{"compound": "A15 W3Si", "space_group": "Pm-3n", "method": "r2SCAN", "root-mean-square Fermi velocity [10⁵ m/s]": 7.29}
{"compound": "RaSiO3", "space_group": "P63/mmc, #194", "method": "HSE06", "calculated band gap [eV]": 6.26}
{"compound": "ruthenium hafnium silicide (Ru2HfSi)", "space_group": "Fm-3m, #225", "system": "(1 1 0)-oriented surface", "method": "r2SCAN", "work function [eV]": 4.18}
{"compound": "NiMn4O5", "space_group": "R-3m", "method": "r2SCAN+U", "largest atomic moment [μB]": 4.24, "magnetisation [T]": 0.00, "lead of parallel spins over the best other order [meV per magnetic atom]": -80}
{"compound": "LaNdO2(O2)", "space_group": "Cm, #8", "method": "r2SCAN", "remark": "4f moments left out", "net moment [μB/atom]": 0.00}
{"compound": "KSr2As", "space_group": "R-3m", "method": "r2SCAN+rVV10", "bulk modulus [GPa]": 11}
{"compound": "lithium strontium indium oxide (Li3Sr2InO4)", "space_group": "R3m, #160", "method": "r2SCAN", "shear modulus [GPa]": 10, "Young's modulus [GPa]": 28}
{"compound": "BaSr2CaSnSeS4", "space_group": "P1", "method": "r2SCAN+rVV10", "density [g/cm³]": 4.07, "energy above competing phases [meV/atom]": 67, "cohesive energy [eV/atom]": 4.71}
{"compound": "Be2SiO4", "space_group": "I-42d, #122", "system": "temperature: 1000", "method": "r2SCAN", "lattice thermal conductivity along c at 1000 K by the Boltzmann equation in r2SCAN [W/(m K)]": 18.25}
{"compound": "KTaSb2O6", "space_group": "Pa-3", "system": "(111) surface", "method": "r2SCAN+U", "remark": "perhaps lowered by a distortion", "surface energy [J/m2]": 0.63}
{"compound": "orthorhombic perovskite LaMnO3", "method": "HSE06", "calculated band gap [eV]": 2.69, "lab value": "band gap = 1.1 eV (approximate value)"}
{"compound": "lithium silicide (Li7Si2)", "space_group": "P-3m1, #164", "method": "r2SCAN", "shear modulus [GPa]": 28, "Young's modulus [GPa]": 66}
{"compound": "CoCr(BO3)2", "space_group": "R-3, #148", "system": "temperature: 300, mass of: Cr, mass: 69.7", "method": "Boltzmann equation in r2SCAN+U, with Cr's mass set to 69.7", "remark": "without scattering by spins", "lattice thermal conductivity along b at 300 K by the Boltzmann equation in r2SCAN+U, with one element's mass changed [W/(m K)]": 46.61, "lattice thermal conductivity along c at 300 K by the Boltzmann equation in r2SCAN+U, with one element's mass changed [W/(m K)]": 38.76}
{"compound": "calcium vanadium oxide (CaV2O6)", "space_group": "I4/mmm, #139", "method": "HSE06", "calculated least direct gap [eV]": 2.96, "density [g/cm³]": 3.12, "energy above competing phases [meV/atom]": 151}
{"compound": "intermetallic K2InGaSn4", "space_group": "Cc, #9", "method": "r2SCAN", "net moment [μB/atom]": 0.00}
{"compound": "beta-B2O3", "space_group": "Cmc21", "method": "HSE06", "calculated band gap [eV]": 10.76, "lab value": "B2O3 (phase not stated): band gap = 9.0 eV"}
{"compound": "rubidium thorium selenide (Rb7Th2Se8)", "space_group": "P-1, #2", "method": "r2SCAN", "net moment [μB/atom]": 0.00}
{"compound": "BeAlSiO3N", "space_group": "P21/m", "method": "HSE06", "calculated least direct gap [eV]": 6.68}
{"compound": "GeRuS", "space_group": "Pmn21", "method": "HSE06 with spin-orbit coupling where it matters, over all directions", "mean electron mass [m_e]": 0.70}
{"compound": "YB", "space_group": "R-3m", "method": "r2SCAN", "resistivity at 300 K of a square wire 8 nm wide in r2SCAN [μΩ cm]": 46.9}
{"compound": "yttrium gallium sulfide (Y4GaS3)", "space_group": "R-3m, #166", "system": "(01-18)-oriented surface", "method": "PBEsol", "surface energy [J/m2]": 0.79}
{"compound": "cadmium arsenide (CdAs2)", "space_group": "Pna21, #33", "system": "(2 0 1)-oriented surface", "method": "r2SCAN", "surface energy [J/m2]": 0.49}
{"compound": "WSi2As4", "space_group": "P-6m2, #187", "method": "r2SCAN", "calculated band gap [eV]": 0.78}
{"compound": "PaMnCSb", "space_group": "P4/nmm, #129", "method": "r2SCAN", "density [g/cm³]": 8.69, "energy above competing phases [meV/atom]": -46, "cohesive energy [eV/atom]": 5.39}
{"compound": "La3SbO3", "space_group": "C2/c, #15", "method": "HSE06", "calculated band gap [eV]": 0.33}
{"compound": "CsAsOF2 (0 1 2) surface", "space_group": "P212121, #19", "method": "r2SCAN", "surface energy [J/m2]": 0.19}
{"compound": "copper arsenide (CuAs2)", "space_group": "P21/c, #14", "system": "temperature: 600, bands: hse06, carriers: electrons, doping: 19", "method": "AMSET without the carriers' screening of phonons (r2SCAN's bands fitted to HSE06's, with spin-orbit coupling)", "share of polar phonons in the pure crystal's scattering of electrons at 600 K [%]": 52, "rate at which polar phonons scatter electrons in the pure crystal at 600 K [per ps]": 4.4, "conductivity with 10¹⁹ electrons per cm³ at 600 K by AMSET [S/cm]": 459, "Seebeck coefficient with 10¹⁹ electrons per cm³ at 600 K by AMSET [μV/K]": -390}
{"compound": "Li2TiO3", "space_group": "Immm", "method": "HSE06", "remark": "without LO-TO splitting", "top optical phonon [cm-1]": 646}
{"compound": "LiI2", "space_group": "Cm", "method": "r2SCAN+D4", "energy of formation [eV/atom]": -0.89}
{"compound": "lanthanum copper nickel oxide (La3CuNi2O9)", "space_group": "P-3c1, #165", "method": "r2SCAN", "largest atomic moment [μB]": 0.69, "magnetisation [T]": 0.00, "size of the spin polarisation at Fermi level [%]": 100}
{"compound": "intermetallic LiSc3Zr4Tc16", "space_group": "P3m1, #156", "method": "r2SCAN", "bulk modulus [GPa]": 209}
{"compound": "NaLiCa4Sb2O2 (0 1 1) surface", "space_group": "P2/m, #10", "method": "r2SCAN+rVV10", "surface energy [J/m2]": 0.87}